DFT results

Formula  Space group  System  Method  Position of the defect's donor level below E_CBM [eV]  Acceptor level above the VBM [eV]  Trap depth of the deepest defect level, relative to the nearest band edge [eV]  Peak emission energy Eem of the defect [eV]  Classical capture barrier [eV]
trigonal Se1 Te4 Zn5  #156  Tl incorporated on the Zn sublattice  r2SCAN+rVV10, against HSE06's band edges  1.02  1.04  0.49  0.70  0.39